According to HSE06, the (110) surface of IrNiCu2 [P4mm] (7.4 Å film) has a density of states within about 0.2 eV of the Fermi energy of 0.469 states/eV per atom.
At the HSE06 level, the (11-20) surface of rhombohedral BaIr [R-3m] (d_slab = 6.5 Å) shows a density of states within about 0.2 eV of the Fermi energy of 0.379 states/eV per atom, a spin polarization near the Fermi level of 46.32 % and a largest local spin magnetic moment μ_spin of 0.312 Bohr magnetons.
According to SOGGA, a slab cut parallel to the (110) plane of Nb8Pt (~14 Å thick, outermost Nb replaced by Ta) has a density of states within about 0.2 eV of the Fermi energy of 0.938 states/eV per atom.
According to HSE06, the (100) surface of tetragonal TiNiGe2 [P4/nmm] (d_slab = 7.4 Å) has a density of states within about 0.2 eV of the Fermi energy of 0.570 states/eV per atom.
At the WC level, the (110) surface of tetragonal Mg3HfPd4 [P4/mmm] (d_slab = 9.2 Å) shows a density of states within about 0.2 eV of the Fermi energy of 0.485 states/eV per atom.
At the WC level, hexagonal NdCuSi [P63/mmc] shows a density of states within about 0.2 eV of the Fermi energy of 1.631 states/eV per atom, a spin polarization near the Fermi level of 81.83 % and a largest local spin magnetic moment μ_spin of 3.356 Bohr magnetons.
At the r²SCAN level, the (010) surface of orthorhombic Pd5CuGa6 [Cmmm] (d_slab = 13.0 Å) shows a density of states within about 0.2 eV of the Fermi energy of 0.318 states/eV per atom.
According to HISS, a (11-20) film of Pt2ZnGe2 (about 9 Å thick (on the ordered crystal's own axes)) has a density of states within about 0.2 eV of the Fermi energy of 0.206 states/eV per atom.
At the rev-vdW-DF2 level, a sheet of ZrNbTe4 [C2/m] (1 layer) shows a density of states within about 0.2 eV of the Fermi energy of 0.586 states/eV per atom.
According to HSE06, the (11-20) surface of trigonal Rh3Zn2Sb [P-3m1] (d_slab = 8.7 Å) has a density of states within about 0.2 eV of the Fermi energy of 0.320 states/eV per atom.
According to r²SCAN, the (010) surface of orthorhombic Sr2CaAu [Pnma] (d_slab = 10.3 Å) has a density of states within about 0.2 eV of the Fermi energy of 0.874 states/eV per atom.
According to r2SCAN+SOC, the (001) surface of face-centered cubic Pt (d_slab = 9.8 Å) has a density of states within about 0.2 eV of the Fermi energy of 1.578 states/eV per atom.